Simulation summary

r2SCAN+rVV10 predicts that K5AgBi2 (space group R-3m) has an E(VB) − E(VB−1) of 0.00 eV. r2SCAN+rVV10 gives tungsten disulfide (space group P$\bar{6}$m2) an E(VB) − E(VB−1) of 2.02 eV. r2SCAN+rVV10 predicts that Ta$_2$OCl$_8$ (space group C2/m) has an E(VB) − E(VB−1) of 0.17 eV. r2SCAN+rVV10 predicts that Cs$_2$CaCe$_2$Se$_6$ (space group C2/m) has an E(VB) − E(VB−1) of 0.00 eV. r2SCAN+rVV10 gives KAgZnSe2 (space group Cmme) an E(VB) − E(VB−1) of 0.72 eV. r²SCAN gives NaThON (space group R$\bar{3}$m) an E(VB) − E(VB−1) of 1.32 eV. r2SCAN+rVV10 gives C36H16F10O2 (space group P-1) an E(VB) − E(VB−1) of 0.51 eV. r²SCAN predicts that wurtzite gallium nitride (space group P6$_3$mc) has an E(VB) − E(VB−1) of 0.00 eV. r2SCAN+rVV10 gives C3H3NOS2 (space group P21/c) an E(VB) − E(VB−1) of 0.00 eV. r2SCAN+rVV10 predicts that RbNaCd2Br6 (space group R3) has an E(VB) − E(VB−1) of 0.00 eV. r2SCAN+rVV10 gives Na2Tl2Se3 (space group C2/m) an E(VB) − E(VB−1) of 0.78 eV. r2SCAN+rVV10 predicts that Ba$_2$ZnTe$_2$F$_2$ (space group P$\bar{4}$m2) has an E(VB) − E(VB−1) of 0.00 eV. r2SCAN+rVV10 predicts that LiBaAlBi$_2$ (space group I$\bar{4}$m2) has an E(VB) − E(VB−1) of 0.35 eV. r²SCAN gives Sc$_2$Se$_2$S (space group C2/m) an E(VB) − E(VB−1) of 0.00 eV. r²SCAN predicts that Rb$_3$LaPm$_2$O$_6$ (space group C2/m) has an E(VB) − E(VB−1) of 0.01 eV. r2SCAN+rVV10 gives C$_7$H$_7$N$_5$O$_2$S (space group P$\bar{1}$) an E(VB) − E(VB−1) of 0.07 eV. r2SCAN+rVV10 gives C$_{10}$H$_{10}$N$_2$S$_6$Zn (space group C2/c) an E(VB) − E(VB−1) of 0.00 eV. r2SCAN+rVV10 gives CsHoBeS$_3$ (space group Cmcm) an E(VB) − E(VB−1) of 0.00 eV. r2SCAN+rVV10 gives Ba$_2$SrCaTe$_4$ (space group P2/m) an E(VB) − E(VB−1) of 0.00 eV. r2SCAN+rVV10 predicts that Ca$_3$SnTe$_4$ (space group Cmmm) has an E(VB) − E(VB−1) of 0.55 eV. r²SCAN gives titanium nitride fluoride (space group P4/nmm) an E(VB) − E(VB−1) of 1.87 eV. r2SCAN+rVV10 gives C$_8$H$_{20}$Cl$_2$N$_2$O$_3$Pt (space group P$\bar{1}$) an E(VB) − E(VB−1) of 0.00 eV. r²SCAN predicts that La$_6$UO$_{12}$ (space group R$\bar{3}$) has an E(VB) − E(VB−1) of 0.00 eV. r²SCAN gives Li$_2$TlSb (space group Fm$\bar{3}$m) an E(VB) − E(VB−1) of 0.94 eV.